C22H34O4 in P-1; r2SCAN+rVV10; effective mass of electrons at an angle of 26° to [1−11] 3.8 m_e; m<sub>e</sub>* at 7° from b 6.4 m_e; effective mass of electrons at an angle of 17° to [10−1] 19 m_e
Cs<sub>2</sub>Rb<sub>2</sub>Sb<sub>2</sub>O<sub>5</sub> in Cm, monoclinic; r2SCAN+rVV10; effective mass of electrons at an angle of 5° to [101] 1.4 m_e; electron effective mass along [010] 1.4 m_e; effective mass of electrons at an angle of 20° to [10−1] 2.3 m_e
C5H9N3 in P212121; r2SCAN+rVV10; electron effective mass along [100] 4.8 m_e; electron effective mass along [010] 5.2 m_e; m<sub>e</sub>*[001] 17 m_e
KNp<sub>2</sub>Br<sub>6</sub> in C2/m, monoclinic; r2SCAN+rVV10; electron effective mass along [100] 7.0 m_e
RbPbInCl<sub>4</sub> in I4mm, tetragonal; r2SCAN+rVV10; in-plane (ab) electron effective mass 0.75 m_e
Ag<sub>2</sub>HfF<sub>6</sub> in P2<sub>1</sub>/c, monoclinic; r2SCAN meta-GGA; electron eff. mass (6° off the (100) normal) 0.56 m_e; electron effective mass along [010] 0.60 m_e; effective mass m<sub>n</sub>* for electrons 6° away from the c axis 0.63 m_e
BaZrTe<sub>3</sub> in Pnma, orthorhombic; r2SCAN+rVV10; electron effective mass along [010] 0.35 m_e; electron effective mass along [100] 0.51 m_e; m<sub>e</sub>*[001] 2.1 m_e
Rb<sub>2</sub>TaSCl<sub>5</sub> in I4mm, tetragonal; r2SCAN+rVV10; in-plane (ab) electron effective mass 1.2 m_e
Ag2Mn3Cl8 in R-3m; r2SCAN+U; in-plane (ab) electron effective mass 0.41 m_e; m<sub>e</sub>*[001] 0.42 m_e
LiLaO<sub>2</sub> in P2<sub>1</sub>/c, monoclinic; r2SCAN meta-GGA; conduction-band effective mass at 5° from the a axis 1.0 m_e; conduction-band effective mass at 5° from the normal to the (001) plane 2.8 m_e; electron effective mass along [010] 8.0 m_e
MgV<sub>3</sub>O<sub>4</sub>F<sub>4</sub> in Pm, monoclinic; r2SCAN+U; electron effective mass along [010] 4.8 m_e; electron effective mass along [100] 5.7 m_e
C15H18NOP in P21; r2SCAN+rVV10; conduction-band effective mass at 2° from the a axis 5.0 m_e; electron effective mass along [010] 5.3 m_e; conduction-band effective mass at 2° from the normal to the (001) plane 45 m_e
KYTe<sub>2</sub> in R-3m, rhombohedral; r2SCAN+rVV10; in-plane (ab) electron effective mass 0.43 m_e; m<sub>e</sub>*[001] 0.75 m_e
K<sub>2</sub>Zn<sub>2</sub>MnS<sub>4</sub> in C2/m, monoclinic; r2SCAN meta-GGA; electron effective mass along [010] 0.85 m_e; effective mass m<sub>n</sub>* for electrons 9° away from the c axis 10 m_e; electron eff. mass (9° off the (100) normal) 13 m_e
NaCu<sub>3</sub>F<sub>7</sub> in C2/c, monoclinic; r2SCAN meta-GGA; effective mass of electrons at an angle of 16° to [10−1] 2.4 m_e; effective mass of electrons at an angle of 19° to [101] 20 m_e; electron effective mass along [010] 20 m_e
LiCa<sub>2</sub>LaTe<sub>4</sub> in P2/m, monoclinic; r2SCAN+rVV10; electron effective mass along [101] 0.29 m_e; electron effective mass along [010] 0.30 m_e; electron effective mass along [10−1] 4.2 m_e